First-principles data

- orthorhombic Zn3Se2Te (space group C222, #21): PBEsol heat of formation -0.42 eV/atom